Calculated properties

A N(O) center (next to 1 Ga and 2 Sc) in ScGaO3 (C2/m, no. 12) (8.33% N) was studied in DFT-PBEsol, where its total spin moment per cell equals 0.999 μ_B and its largest local spin magnetic moment μ_spin equals 0.526 μ_B.